First-principles data

| formula | symmetry | case | functional | volume [Å³/atom] |
|---|---|---|---|---|
| Ge2S3 | R-3, No. 148 | -1% uniaxial strain along [0001] | rVV10 | 22 |
| CoNiSn4 | P4/mmm, No. 123 | - | HISS | 19 |